* the reaction Ru(CH2CHCH2)* → Ru(CH2CHCH)* + H* on Ru(0001): RPBE//rev-vdW-DF2 activation barrier from the adsorbed reactant 0.88 eV
* H abstraction from adsorbed AlH3(N(CH3)3), giving AlH2(N(CH3)3)* + H*, on Mo(110): RPBE//rev-vdW-DF2 (remark: it probably has a faster way to split) activation barrier from the adsorbed reactant 0.08 eV, energy of the transition state relative to the gas-phase reactant -2.51 eV